ThPdSn (F-43m), Zr substituting for Th, 1 in 8 by r2SCAN => substitution energy 0.65 eV
alpha-gold monoselenide, P-on-Se substitution (site 1 of 2), on 1 of 12 sublattice sites by MACE-MPA-0 (machine-learned potential) (remark: doubtful: it includes the strain energy of another functional's geometry) => substitution energy 0.56 eV
TaNbN (No. 157), B-on-N substitution (site 2 of 2), on 1 of 9 sublattice sites by r2SCAN => substitution energy 2.03 eV
zinc aluminate (No. 141), Co-on-Al substitution, on 1 of 8 sublattice sites by PBE => substitution energy 4.95 eV
SnSi3C2Ge2 (No. 25), As-on-Ge substitution (2-fold site), biaxially strained by +3% in the ordered crystal's own (001) plane, 1 out of 8 by PBEsol => substitution energy -0.16 eV
MgZnO2 (No. 123), Bi-on-Zn substitution, +3% (001) epitaxial strain, dopant fraction 1/8 by PBE => substitution energy 3.86 eV
Al2GaBNP3 (Amm2), C substituting for N, 1 in 4 by PBEsol+D3 (remark: doubtful: it includes the strain energy of another functional's geometry) => substitution energy 2.60 eV
NbMoB4 (No. 191), Hf-on-Nb substitution, on 1 of 4 sublattice sites by PBEsol => substitution energy -0.77 eV